Simulation summary

Task: estimate the DFT-r2SCAN result for Bi3Ti3KTe (space group Fmm2).
Answer: density 7.36 g/cm³, energy above competing phases 6 meV/atom, cohesive energy 3.51 eV/atom and states at Fermi level 0.38 per eV per atom

Task: estimate the DFT-r2SCAN result for Ti2BaNa2N4 (space group I4_1/acd).
Answer: density 3.97 g/cm³ and cohesive energy 4.77 eV/atom